Calculated properties

At the HSE06 level, the (001) facet of orthorhombic intermetallic SrGa2Al (Pnma, #62) (5.7 Å thick) (remark: doubtful: it includes the strain energy of another functional's geometry) shows a surface energy of 0.82 J/m2.
According to HISS, the (010) facet of monoclinic scandium niobium oxide (ScNbO4) (C2/c, #15) (10.5 Å thick) (remark: doubtful: it includes the strain energy of another functional's geometry) has a surface energy of 1.11 J/m2.
According to HSEsol, the (110) facet of tetragonal manganese nickel nitride (MnNiN2) (I-42d, #122) (4.5 Å thick) (remark: doubtful: it includes the strain energy of another functional's geometry) has a surface energy of 1.44 J/m2.
According to r2SCAN, the (10-10) facet of trigonal intermetallic Pd4Cu3Ga2 (P-3m1, #164) (14.5 Å thick) has a surface energy of 1.62 J/m2.
According to r2SCAN, the (110) facet of tetragonal intermetallic Sc4Ni5Zn (P4/mmm, #123) (6.6 Å thick) has a surface energy of 1.44 J/m2.
According to PBEsol, the (110) facet of fluorite NpO2 (9.4 Å thick) has a surface energy of 1.34 J/m2.
According to r²SCAN+SOC, the (110) facet of cubic intermetallic TiRuRhZn (F-43m, #216) (4.3 Å thick) has a surface energy of 2.19 J/m2.
According to PET-OMat-S (machine-learned potential), the (0001) facet of rhombohedral manganese nitride (Mn3N2) (R-3c, #167) (6.8 Å thick) has a surface energy of 1.33 J/m2.
At the PBEsol level, the (100) surface of Cu3In (I4/mmm) (5.7 Å film) shows a surface energy of 1.37 J/m2.
At the PET-OMat-S (machine-learned potential) level, the (110) facet of monoclinic ordered RbCl0.8I0.2 (C2/m, #12) (13.4 Å thick) shows a surface energy of 0.22 J/m2.
According to r2SCAN, the (311) facet of fluorite-type In2Au (5.9 Å thick) has a surface energy of 0.81 J/m2.
According to r2SCAN, the (010) facet of monoclinic RhAsP (P21/c, #14) (11.8 Å thick) has a surface energy of 1.42 J/m2.
At the PET-OMat-S (machine-learned potential) level, the (10-10) facet of hexagonal intermetallic TiPt2Ga (P63/mmc, #194) (3.6 Å thick) shows a surface energy of 2.02 J/m2.
At the r2SCAN level, the (0001) facet of rhombohedral intermetallic Rh2Cu2Zn3 (R-3m, #166) (6.0 Å thick) shows a surface energy of 1.56 J/m2.
At the PBEsol level, the (010) facet of monoclinic ordered Ge0.75Si0.25C (Cm, #8) (9.8 Å thick) shows a surface energy of 0.93 J/m2.
According to HSE06, the (101) facet of tetragonal intermetallic GdZnSn2 (P4/nmm, #129) (11.9 Å thick) (remark: doubtful: it includes the strain energy of another functional's geometry) has a surface energy of 0.92 J/m2.